Nb₂NiTe₄(0001) surface (space group P3̄m1, No. 164), spin-restricted; r2SCAN+rVV10; work function: 5.09 eV
Zr₂Mn₃Ir(011̄5) surface (space group R3̄m, No. 166); r2SCAN meta-GGA; work function: 4.03 eV
Ba₃Ge₅(100) surface (space group Cmcm, No. 63); DFT-LDA; work function: 2.58 eV
La₂Ni₂Ir(112) surface (space group Immm, No. 71), spin-restricted; r2SCAN+rVV10; work function: 2.85 eV